First-principles data

We ran PBEsol on r2SCAN+rVV10 geometries on an isolated slab with 6 metal-atom layers built from bulk antipolar Pbca ZrO2 in the (001) orientation (orientation referred to a 10.1 Å × 5.3 Å × 5.1 Å cell, in-plane strain εxx = εyy = +3%, uncovered faces) (remark: not checked against measurements) and found that its surface energy σ (mean of both faces, relative to the equally strained crystal) is 1.48 J/m^2, its relative energy (unstrained monoclinic P21/c bulk taken as zero) is 570.2 meV per cation, its bulk energy difference ΔE (equally strained parent crystal minus unstrained monoclinic P21/c) is 136.2 meV per cation and its vacuum-level difference ΔE_vac between the two sides (absolute value) is 0.00 eV.

We ran B3LYP-D4/C-PCM on the first transition state in the aqueous cleavage of the Si-O bond of SiH(OH)2-OSiH3 (a cluster model of hydrogen silsesquioxane) by HF (3 further explicit waters, etchant at 1 mol/L, associative path; at this point: Si-F forms and H transfer) and found that its Si–O distance to the leaving group is 1.683 Å, its imaginary frequency (absolute value) is 192 1/cm, its internuclear distance of the nascent Si–F bond is 2.200 Å and its entering group–reaction centre–leaving group angle is 175 degrees.

We ran rev-vdW-DF2 on the CH3C(O)NCH* + O* → CH3C(O)NC* + OH* step on the (111) surface of Ir (remark: not checked against measurements) and found that its ΔrE for separately adsorbed species is 0.00 eV.

We ran DFT (PBEsol) on Al0.67Sc0.33N, layered hexagonal, buckling suppressed by constraint, La dopant on 8.33% of cation sites (fully relaxed Al28Sc16La4N48 supercell, one special quasi-random structure) (remark: not checked against measurements) and found that its lattice constant a is 3.526 Å and its lattice parameter c is 4.381 Å.

We ran r2SCAN meta-GGA on a Ga atom (bonded to 4 O; 3.94 Å from the defect) at interstitial H (charge +1; as a hydroxyl; nearest metals In at 2.5 Å, In at 2.7 Å, Ga at 2.7 Å, In at 2.8 Å and In at 2.9 Å) in non-crystalline In–Ga–Zn oxide with [In]:[Ga]:[Zn] = 10:1:1 (remark: not checked against measurements; a learned potential made the glass; includes a lasting rearrangement of the glass; without the cell's charged background, about 0.2 eV higher per unit of positive charge; with the core hole its sign may differ) and found that its initial-state Ga 1s core-level shift (CLS) from the mean Ga binding energy in the defect-free film is -0.11 eV and its initial-state Ga 1s core-level binding energy shift relative to the same atom in the defect-free structure is 0.10 eV.

When gaseous AlMe2 (name: dimethylaluminium) is calculated with ωB97X-D3(BJ), the zero point energy (ZPE) is 1.908 eV.

We ran r2SCAN meta-GGA on an O atom (bonded to 1 In and 3 Zn; 2.63 Å from the defect) at an O vacancy holding one H (charge +1; as H on metal; the missing O was bonded to 1 In and 2 Zn; nearest metals Zn at 1.8 Å, In at 2.0 Å, Zn at 2.8 Å, Zn at 2.9 Å and Zn at 3.0 Å) in amorphous In-Ga-Zn oxide (In:Ga:Zn = 1:1:2) (remark: not checked against measurements; a learned potential made the glass; without the cell's charged background, about 0.2 eV higher per unit of positive charge; with the core hole its sign may differ) and found that its initial-state O 1s core-level shift (CLS) from the mean O binding energy in the defect-free film is -0.32 eV and its initial-state O 1s core-level binding energy shift relative to the same atom in the defect-free structure is 0.12 eV.

We ran r2SCAN with a full core hole on an O atom (neighbours In at 2.11 Å (which has 5 O), In at 2.30 Å (6 O), In at 2.31 Å (6 O), Zn at 2.45 Å (5 O)) in amorphous In-Zn oxide (In:Zn = 1:1) (defect-free, quenched sample 2, 1 eV broadening, energy scale calibrated to ZnO's measured peak) (remark: such values missed their lab check; a learned potential made the glass) and found that its rising-edge energy at 0.25 Mb in the O K-edge absorption spectrum is 530.75 eV, its O K-edge absorption centroid position in the 528–548 eV window is 537.58 eV, its E_peak (O K-edge XAS, peak 1 of 2) is 533.2 eV and its energy position of oxygen K-edge XANES peak 2 of 2 is 537.3 eV.